First-principles data

Q: What does r²SCAN + spin-orbit coupling give for InRh<sub>2</sub>Nb<sub>2</sub>Sb (I-42d) (remark: The undoped crystal's own electrons and holes change the coefficient by 10 μV/K or more up to 10¹⁸ per cm³ at 600 K and up to 10¹⁹ at 900 K, and the second set's often at heavier doping and lower temperature too. Those values hang on the gap, and on giving electrons and holes the same relaxation time. HSE06 gives these bands a gap of 0.82 eV)?
A: The number density of carriers of each sign without doping at 300 K is 1.4e+15 cm⁻³, the number density of carriers of each sign without doping at 600 K is 4.5e+17 cm⁻³ and the number density of carriers of each sign without doping at 900 K is 4.9e+18 cm⁻³.

Task: estimate the r²SCAN + spin-orbit coupling result for Sn<sub>2</sub>AgTeS<sub>3</sub> (R-3m) (remark: The undoped crystal's own electrons and holes change the coefficient by 10 μV/K or more up to 10¹⁹ per cm³ at 300 K, up to 10²⁰ at 600 K and up to 10²¹ at 900 K, and the second set's often at heavier doping and lower temperature too. Those values, of which some even have their sign reversed, hang on the gap, and on giving electrons and holes the same relaxation time. r2SCAN usually makes a gap too narrow. HSE06 gives these bands a gap of 0.49 eV).
Answer: number density of carriers of each sign without doping at 300 K 3.4e+18 cm⁻³, number density of carriers of each sign without doping at 600 K 4.3e+19 cm⁻³ and number density of carriers of each sign without doping at 900 K 1.2e+20 cm⁻³

Q: What does HSE06 give for SnMgTm (I4/mmm)?
A: The number density of carriers of each sign without doping at 300 K is 2.2e+21 cm⁻³, the number density of carriers of each sign without doping at 600 K is 2.2e+21 cm⁻³ and the number density of carriers of each sign without doping at 900 K is 2.2e+21 cm⁻³.

Task: estimate the r²SCAN + spin-orbit coupling result for Sn<sub>2</sub>S<sub>3</sub> (P2<sub>1</sub>/m) (remark: The undoped crystal's own electrons and holes change the coefficient by 10 μV/K or more up to 10¹⁸ per cm³ at 600 K and up to 10¹⁹ at 900 K, and the second set's often at heavier doping and lower temperature too. Those values, of which some even have their sign reversed, hang on the gap, and on giving electrons and holes the same relaxation time. r2SCAN usually makes a gap too narrow. HSE06 gives these bands a gap of 0.95 eV).
Answer: number density of carriers of each sign without doping at 300 K 3.5e+14 cm⁻³, number density of carriers of each sign without doping at 600 K 2.9e+17 cm⁻³ and number density of carriers of each sign without doping at 900 K 4.2e+18 cm⁻³

Q: What does r²SCAN + spin-orbit coupling give for InBiSr<sub>2</sub>O<sub>6</sub> (P2<sub>1</sub>/c)?
A: The number density of carriers of each sign without doping at 900 K is 1.8e+16 cm⁻³.

Task: estimate the r²SCAN + spin-orbit coupling result for DyRh3Si2 (P6/mmm, hexagonal) (remark: The undoped crystal's own electrons and holes change the coefficient by 10 μV/K or more up to 10²¹ per cm³ at 300 K, up to 10²¹ at 600 K and up to 10²¹ at 900 K, and the second set's often at heavier doping and lower temperature too. Those values, of which some even have their sign reversed, hang on the overlap, and on giving electrons and holes the same relaxation time).
Answer: number density of carriers of each sign without doping at 300 K 8.1e+21 cm⁻³, number density of carriers of each sign without doping at 600 K 8.1e+21 cm⁻³ and number density of carriers of each sign without doping at 900 K 8.2e+21 cm⁻³

Task: estimate the r²SCAN + spin-orbit coupling result for Zr2FePtSb2 (I-42d) (remark: The undoped crystal's own electrons and holes change the coefficient by 10 μV/K or more up to 10¹⁸ per cm³ at 900 K, and the second set's often at heavier doping and lower temperature too. Those values hang on the gap, and on giving electrons and holes the same relaxation time. HSE06 gives these bands a gap of 1.54 eV).
Answer: number density of carriers of each sign without doping at 600 K 6.8e+15 cm⁻³ and number density of carriers of each sign without doping at 900 K 6.1e+17 cm⁻³

Q: What does r²SCAN + spin-orbit coupling give for ZnGeAs<sub>2</sub> (P-4m2) (remark: The undoped crystal's own electrons and holes change the coefficient by 10 μV/K or more up to 10²⁰ per cm³ at 300 K, up to 10²⁰ at 600 K and up to 10²⁰ at 900 K, and the second set's often at heavier doping and lower temperature too. Those values, of which some even have their sign reversed, hang on the overlap, and on giving electrons and holes the same relaxation time. r2SCAN can close a real gap)?
A: The number density of carriers of each sign without doping at 300 K is 3.8e+19 cm⁻³, the number density of carriers of each sign without doping at 600 K is 5.2e+19 cm⁻³ and the number density of carriers of each sign without doping at 900 K is 7.5e+19 cm⁻³.

Task: estimate the r²SCAN + spin-orbit coupling result for SmNaSe<sub>2</sub> (R-3m).
Answer: number density of carriers of each sign without doping at 900 K 6.2e+14 cm⁻³

Task: estimate the HSE06 + spin-orbit coupling result for FeOCl-type TiNBr.
Answer: number density of carriers of each sign without doping at 900 K 3.9e+15 cm⁻³

Q: What does HSE06 + spin-orbit coupling give for SnBa<sub>3</sub>O (Imma)?
A: The number density of carriers of each sign without doping at 300 K is 3.4e+18 cm⁻³, the number density of carriers of each sign without doping at 600 K is 1.6e+19 cm⁻³ and the number density of carriers of each sign without doping at 900 K is 3.6e+19 cm⁻³.

Task: estimate the r²SCAN + spin-orbit coupling result for ZnCd<sub>2</sub>Se<sub>3</sub> (Imm2).
Answer: number density of carriers of each sign without doping at 600 K 2.3e+14 cm⁻³ and number density of carriers of each sign without doping at 900 K 1.9e+16 cm⁻³